Sn₂Ag₄La₃Ge₂ (Immm); r²SCAN; computed band gap with spin-orbit coupling: 0.00 eV
AuAg₆Ge (Amm2); r²SCAN; computed band gap with spin-orbit coupling: 0.00 eV
GaIrNb₁₄ (Cmmm); r²SCAN; computed band gap with spin-orbit coupling: 0.00 eV
RuPtAs6 (C2/m); HSE; computed band gap with spin-orbit coupling: 0.00 eV
HgEu₃O (Pm3̄m); r²SCAN+rVV10; computed band gap with spin-orbit coupling: 0.00 eV
Li4InRh3O8 (R-3m); HSE; computed band gap with spin-orbit coupling: 3.28 eV
Sn₂Ni₉Nb (P4/mmm); r²SCAN; computed band gap with spin-orbit coupling: 0.00 eV
In3GeO6 (Cmc21); HSE; computed band gap with spin-orbit coupling: 0.00 eV